Calculations on Ga6NiSr [P4/mmm] with WC yield an electronic DOS in a window of about ±0.2 eV centered on the Fermi energy of 0.305 states/eV per atom. Calculations on PtZrSi3 [P2/m] with TASK yield an electronic DOS in a window of about ±0.2 eV centered on the Fermi energy of 0.219 states/eV per atom. Calculations on MoCrNb4B4 [P4/m] with OFR2 yield an electronic DOS in a window of about ±0.2 eV centered on the Fermi energy of 0.333 states/eV per atom. Calculations on rock-salt indium(III) phosphide [Fm-3m] (-1.5% biaxial strain in the (001) plane, other dimensions held) with LDA yield an electronic DOS in a window of about ±0.2 eV centered on the Fermi energy of 0.530 states/eV per atom and a mean magnitude of the group velocity on the Fermi surface of 7.613 10⁵ m/s. With PBEsol+SOC, we obtain for MgNbFe2 [Fm-3m] an electronic DOS in a window of about ±0.2 eV centered on the Fermi energy of 1.156 states/eV per atom, a maximum site-projected spin moment of 0.703 μ_B and a maximum on-site orbital magnetic moment (absolute value) of 0.042 μ_B. Calculations on Pd2Ta5 [I4/mmm] with LAK yield an electronic DOS in a window of about ±0.2 eV centered on the Fermi energy of 0.775 states/eV per atom. Calculations on SbTe2 [C2/m] (on the lattice of AsTe2) with WC yield an electronic DOS in a window of about ±0.2 eV centered on the Fermi energy of 0.444 states/eV per atom. Calculations on Pd2Se3 [R-3] (on the lattice of Pd2Te3) with LDA yield an electronic DOS in a window of about ±0.2 eV centered on the Fermi energy of 0.532 states/eV per atom. With PBEsol, we obtain for Ti5Se4 [I4/m] an electronic DOS in a window of about ±0.2 eV centered on the Fermi energy of 0.723 states/eV per atom. With LDA, we obtain for CoHf6Te2 [P-62m] (on the lattice of Hf6CoSe2) an electronic DOS in a window of about ±0.2 eV centered on the Fermi energy of 0.487 states/eV per atom. Calculations on SnZn3S4 [Pm-3m] with vdW-DF3-opt2 yield an electronic DOS in a window of about ±0.2 eV centered on the Fermi energy of 0.180 states/eV per atom. With rMS-RPBEl, we obtain for Cr5V3 [P4/mmm] an electronic DOS in a window of about ±0.2 eV centered on the Fermi energy of 0.618 states/eV per atom.